DFT results

Within DFT (LDA), half-Heusler TiIrAs is found to have a hole mass (harmonic mean over directions) of 0.372 m_e.

Within HSE06+D3(BJ), C$_{2}$H$_{3}$CuClN (P2$_{1}$/m, No. 11) (in the unit cell of C$_{2}$H$_{3}$AuClN) is found to have a computed band gap of 4.70 eV.

Within HSEsol, B2 NiMn (Pm$\bar{3}$m, No. 221) (under uniaxial strain of -0.8% in the [110] direction) is found to have a lowest optical phonon at the zone centre (negative if imaginary) of 262.9 cm⁻¹.

Within DD-RSH-CAM, TeAsCl (P63mc) is found to have a computed band gap of 1.77 eV.

K2MgGeCl6 (R-3, no. 148) was studied in DFT-PBEsol, where its lowest optical phonon at the zone centre (negative if imaginary) equals -25.34 cm⁻¹, its mean electronic relative permittivity equals 3.441, its long-wavelength refractive index (mean over directions) equals 1.855 and its birefringence (extraordinary less ordinary index) equals -0.022.

rock-salt InAs (Fm-3m) (-4.5% uniaxial strain along [110]) was studied in hybrid DFT (HSE06), where its computed band gap equals 0.00 eV. As measured, unstrained InAs (F-43m) has a band gap of 0.35 eV (bulk).

Within SevenNet-0 (machine-learned potential), MgCd$_{4}$Se$_{2}$Te$_{3}$ (I$\bar{4}$m2, No. 119) is found to have a bulk modulus of 37 GPa.

ZnIn$_{2}$SiN$_{4}$ (I$\bar{4}$2m, No. 121) (in the unit cell of ZnIn$_{2}$GeN$_{4}$) was studied in DFT (r2SCAN), where its lowest optical phonon at the zone centre (negative if imaginary) equals 140.4 cm⁻¹.

Within PET-OMat-S (machine-learned potential), In$_{3}$AlSb$_{4}$ (I$\bar{4}$2m, No. 121) is found to have a lowest optical phonon at the zone centre (negative if imaginary) of 40.27 cm⁻¹, a mean lattice thermal conductivity at 300 K of 9.372 W/(m K), a lattice thermal conductivity across the c axis at 300 K of 9.550 W/(m K), a lattice thermal conductivity along the c axis at 300 K of 9.016 W/(m K) and a mean lattice thermal conductivity at 300 K with a single isotope of each element of 9.413 W/(m K).

CaIrNiP$_{2}$ (I$\bar{4}$m2, No. 119) was studied in hybrid DFT (HSE06), where its density of states within about 0.2 eV of the Fermi level equals 0.321 states/eV per atom, its elastic constant C11 equals 214.2 GPa, its elastic constant C12 equals 73.68 GPa, its elastic constant C13 equals 93.75 GPa, its elastic constant C33 equals 260.9 GPa and its elastic constant C44 equals 86.64 GPa.

In$_{2}$Al$_{2}$PSb$_{3}$ (P$\bar{4}$m2, No. 115) was studied in r2SCAN+SOC, where its hole mass (harmonic mean over directions) equals 0.127 m_e.

Within PET-MAD-S 1.6 (machine-learned potential), Nb2Mo3N5 (P-6m2) is found to have a bulk modulus of 255 GPa.